{"formula": "adsorbate-free Ru (0001) facet", "case": "surface Ru atom (bonded to 9 Ru, and to Cl of the adsorbate; level with the adsorbate-free surface's top heavy atom; one of 6 alike) beside the adsorbed product of the step MoO2Cl* → MoO2* + Cl* (earlier: MoO2Cl2 dissociates at its bond to Cl), adsorbate coverage of 0.99 per nm²", "xc": "r²SCAN ΔSCF on r²SCAN+rVV10 geometries", "remark": "its lab check passed, but had no case like this; the product may have lower forms", "Ru 3d5/2 core-level binding energy relative to EF (calibrated against one experimental peak) [eV]": 279.74, "Ru 3d5/2 chemical shift referenced to the substrate's own Ru 3d5/2 line [eV]": -0.25, "Ru 3d5/2 XPS shift due to initial-state effects, measured from the substrate's own peak [eV]": -0.19, "final-state contribution to the Ru 3d5/2 core-level shift relative to the substrate peak [eV]": -0.06}
{"formula": "bare RuAl (110) substrate", "case": "surface Ru atom (bonded to 6 Al and 4 Ru, and to C and Si of the adsorbate; 0.2 Å above the adsorbate-free surface's top heavy atom) beside reacted SiMe3Cl (split into C2H6Si (on Ru), CH3 (on Ru) and Cl (on Al and Ru)), adsorbate coverage of 1.00 per nm²", "xc": "PBEsol ΔSCF on r²SCAN+rVV10 geometries", "remark": "its lab check passed, but had no case like this; its calibration, in a metal, may not carry over; other products may be lower", "Ru 3d5/2 core-level binding energy relative to EF (calibrated against one experimental peak) [eV]": 279.09}